DFT results

Within PET-OMat-S+D3(BJ) (machine-learned potential), TlAlPSb (space group Pmm2) is found to have a bulk modulus of 53 GPa.